Within DFT (PBEsol), 6H-SiC (space group P63mc) (started as P63mc) is found to have a total energy with respect to the R3m structure of -0.71 meV per atom.